Simulation summary

A neutral Sn<sub>Si</sub> center in Sn<sub>2</sub>SiGe<sub>3</sub> (space group P3m1) (cell size N<sub>atoms</sub> = 24) was studied in PBE, where its density of states within about 0.4 eV of the Fermi level equals 0.075 states/eV per atom.